{"compound": "monoclinic Bi3 Se2 Te1 Y6", "space_group": "C2/m", "system": "(010) face, 6.4 Å thick film", "method": "r2SCAN+SOC", "surface energy σ [J m-2]": 0.99}
{"compound": "monoclinic Ca1 Pb2 S1 Sn1 Te3", "space_group": "Pm", "method": "AM05", "remark": "doubtful: it includes the strain energy of another functional's geometry", "ΔEf [eV per atom]": -0.66}
{"compound": "ScRuPtSn", "space_group": "I-4m2", "system": "(100) surface, 6.4 Å film", "method": "PET-OMat-S (machine-learned potential)", "surface energy σ [J m-2]": 1.41}
{"compound": "monoclinic Ag8 Ca3 Ga1", "space_group": "Cm", "system": "neutral V_Ag defect (site 2 of 4), 36 atoms per supercell", "method": "r2SCAN+SOC", "electronic density of states near the Fermi level (within about 0.4 eV) [states/eV per atom]": 0.396}
{"compound": "ScCuSeS", "space_group": "Cm", "method": "PBEsol", "remark": "doubtful", "electron effective mass m* [m0]": 0.62}
{"compound": "trigonal Hg1 S3 Te1 Zn3", "space_group": "P3m1", "method": "PBEsol", "remark": "without LO-TO splitting", "maximum zone-center phonon frequency (no LO-TO splitting) [cm-1]": 328}
{"compound": "orthorhombic Ag1 Bi1 Ca1", "space_group": "Cmc2_1", "system": "Mg_Ag defect, site fraction 1/8", "method": "PET-OMAD-S (machine-learned potential)", "substitution energy [eV]": 0.04}
{"compound": "orthorhombic Ge4 Mo1 V1", "space_group": "Cmme", "method": "PET-OMat-S (machine-learned potential)", "volume per atom [Å³/atom]": 15.2}
{"compound": "monoclinic Mo1 Nb1 Se8 W2", "space_group": "Cm", "method": "r2SCAN+D3(BJ)", "electronic density of states near the Fermi level (within about 0.4 eV) [states/eV per atom]": 0.264}
{"compound": "triclinic Ba2 Mg2 Sb3", "space_group": "P-1", "system": "neutral V_Mg defect (site 1 of 2), 28 atoms per supercell", "method": "HSE06", "remark": "doubtful: the moment doesn't fit the electron count, so bands are partly filled on this k-mesh", "theoretical width of the largest electronic gap close to EF [eV]": 0.489, "theoretical HOMO-LUMO energy gap ΔEHL [eV]": 0.000, "total spin moment ms of the cell [μB]": 1, "maximum spin magnetic moment on a single atom [μB]": 0.205}
{"compound": "tetragonal Co2 Ru1 Ta1", "space_group": "I4/mmm", "system": "(100) face, 5.5 Å thick film", "method": "PBEsol", "surface energy σ [J m-2]": 3.30}
{"compound": "Pd4Au5", "system": "(100) film, about 8 Å thick ({110} on the underlying cubic axes), with Ag for the outermost Au", "method": "LDA", "electronic density of states near the Fermi level (within about 0.2 eV) [states/eV per atom]": 0.820}
{"compound": "hexagonal Ba1 Si2", "space_group": "P6/mmm", "system": "Rb_Ba defect, site fraction 1/12", "method": "HSE06", "electronic density of states near the Fermi level (within about 0.4 eV) [states/eV per atom]": 0.435}
{"compound": "rock-salt InN", "space_group": "Fm-3m", "system": "Pd substituting for In, 25% Pd", "method": "r²SCAN", "lattice parameter a [Å]": 4.598, "average distance from the dopant site to its 6 nearest neighbors [Å]": 2.299, "ΔV_atom/V_atom [%]": -3.645}
{"compound": "hexagonal Al1 Mg1 Y1", "space_group": "P-62m", "system": "(10-10) face, 19.0 Å thick film", "method": "HSE06", "electronic density of states near the Fermi level (within about 0.2 eV) [states/eV per atom]": 0.433}
{"compound": "rhombohedral Bi2 Cd1 K4", "space_group": "R-3m", "system": "(11-20) face, 12.2 Å thick film", "method": "PET-MAD-S 1.6 (machine-learned potential)", "surface energy σ [J m-2]": 0.27}